Simulation summary

compound & case & method & remark & average H–N ICOHP of added H bonded to 1 N [eV] & avg. H-N bond order from ICOBI, added H on 1 N \\
\hline
GaN(0001) surface precovered with 3/4 ML OH and 1/4 ML H$_2$O atop Ga, with 7.6 HCl per nm² then adsorbed & 1.05 nm² surface cell & r2SCAN+rVV10 & a rebuilt layer, which a real surface needn't reach; from a provisional projection; the polar slab has an unscreened field; the starting surface has a lower form & -8.93 & 0.81 \\